Compound & Symmetry & Theory & Result \\
\hline
Cu₂HgSnTeSe₃ & Cm, no. 8 & r2SCAN+rVV10 & selenium 4p density of states at the Fermi energy per eV per selenium atom 0.017 \\
PaO₂ & Fm-3m, no. 225 & r²SCAN & protactinium 6d density of states at the Fermi energy per eV per protactinium atom 0.20; protactinium 5f density of states at the Fermi energy per eV per protactinium atom 1.66; oxygen 2p density of states at the Fermi energy per eV per oxygen atom 0.036 \\
LaZn₃Ga & I4mm, no. 107 & r²SCAN & lanthanum 5d density of states at the Fermi energy per eV per lanthanum atom 0.86; lanthanum 4f density of states at the Fermi energy per eV per lanthanum atom 0.083; zinc 3d density of states at the Fermi energy per eV per zinc atom 0.009; gallium 4s density of states at the Fermi energy per eV per gallium atom 0.033; gallium 4p density of states at the Fermi energy per eV per gallium atom 0.26 \\
Sr₂Ag & C2/m, no. 12 & r²SCAN & strontium 4d density of states at the Fermi energy per eV per strontium atom 0.77; silver 4d density of states at the Fermi energy per eV per silver atom 0.025 \\
Pd₃PtAu₁₂ & P4/mmm, no. 123 & r²SCAN & palladium 4d density of states at the Fermi energy per eV per palladium atom 0.23; platinum 5d density of states at the Fermi energy per eV per platinum atom 0.34; gold 5d density of states at the Fermi energy per eV per gold atom 0.15 \\
Sc₆Ni₅ & Immm, no. 71 & r²SCAN & scandium 3d density of states at the Fermi energy per eV per scandium atom 0.61; nickel 3d density of states at the Fermi energy per eV per nickel atom 0.41 \\
CuInTiTe₃ & P2₁/m, no. 11 & r2SCAN+rVV10 & copper 3d density of states at the Fermi energy per eV per copper atom 0.010; indium 5s density of states at the Fermi energy per eV per indium atom 0.030; indium 5p density of states at the Fermi energy per eV per indium atom 0.020; titanium 3d density of states at the Fermi energy per eV per titanium atom 0.47; tellurium 5s density of states at the Fermi energy per eV per tellurium atom 0.002; tellurium 5p density of states at the Fermi energy per eV per tellurium atom 0.034 \\
Sc₆AlAs₂ & P-62m, no. 189 & r²SCAN & scandium 3d density of states at the Fermi energy per eV per scandium atom 0.63; aluminum 3p density of states at the Fermi energy per eV per aluminum atom 0.12; arsenic 4s density of states at the Fermi energy per eV per arsenic atom 0.002; arsenic 4p density of states at the Fermi energy per eV per arsenic atom 0.043 \\
Cs₂Yb₂AsP & P4mm, no. 99 & r2SCAN+rVV10 & ytterbium 5d density of states at the Fermi energy per eV per ytterbium atom 0.007; ytterbium 4f density of states at the Fermi energy per eV per ytterbium atom 1.02; arsenic 4s density of states at the Fermi energy per eV per arsenic atom 0.00; arsenic 4p density of states at the Fermi energy per eV per arsenic atom 0.006; phosphorus 3p density of states at the Fermi energy per eV per phosphorus atom 0.006 \\
Rh₃Al₅ & Cmmm, no. 65 & r²SCAN & rhodium 4d density of states at the Fermi energy per eV per rhodium atom 0.45; aluminum 3p density of states at the Fermi energy per eV per aluminum atom 0.23 \\
ZrSnBi & P4/nmm, no. 129 & r2SCAN+rVV10 & zirconium 4d density of states at the Fermi energy per eV per zirconium atom 0.61; tin 5s density of states at the Fermi energy per eV per tin atom 0.029; tin 5p density of states at the Fermi energy per eV per tin atom 0.19; bismuth 6s density of states at the Fermi energy per eV per bismuth atom 0.013; bismuth 6p density of states at the Fermi energy per eV per bismuth atom 0.29 \\
YIn₂ & I4₁/amd, no. 141 & r²SCAN & yttrium 4d density of states at the Fermi energy per eV per yttrium atom 0.90; indium 5s density of states at the Fermi energy per eV per indium atom 0.044; indium 5p density of states at the Fermi energy per eV per indium atom 0.34 \\
YGa2Sn2 & Cmcm & r²SCAN & yttrium 4d density of states at the Fermi energy per eV per yttrium atom 0.48; gallium 4s density of states at the Fermi energy per eV per gallium atom 0.096; gallium 4p density of states at the Fermi energy per eV per gallium atom 0.22; tin 5s density of states at the Fermi energy per eV per tin atom 0.069; tin 5p density of states at the Fermi energy per eV per tin atom 0.31 \\
Cu₃TiSe₄ & P-43m, no. 215 & r²SCAN & copper 3d density of states at the Fermi energy per eV per copper atom 1.09; titanium 3d density of states at the Fermi energy per eV per titanium atom 0.89; selenium 4p density of states at the Fermi energy per eV per selenium atom 1.09 \\
SrIr3Si7 & R-3c & r²SCAN & strontium 4d density of states at the Fermi energy per eV per strontium atom 0.20; iridium 5d density of states at the Fermi energy per eV per iridium atom 0.20; silicon 3p density of states at the Fermi energy per eV per silicon atom 0.20 \\
Hf₄ON & I4₁md, no. 109 & r²SCAN & hafnium 5d density of states at the Fermi energy per eV per hafnium atom 0.46; oxygen 2p density of states at the Fermi energy per eV per oxygen atom 0.095; nitrogen 2p density of states at the Fermi energy per eV per nitrogen atom 0.12 \\